Simulation summary

## Cu2P (Fm-3m), (111) surface, 12.5 Å film
r2SCAN results
theoretical band gap: 0.0 eV

## O$_{6}$SnSr$_{4}$ (R$\bar{3}$c), Bi atom occupying a Sn lattice site, 1 in 4
r2SCAN+rVV10 results
substitution energy: 3.3 eV